DFT results

* tetragonal ordered Sc0.8Al0.2N (I4/mmm): rSCAN hole effective mass (harmonic mean over directions) 0.350 mₑ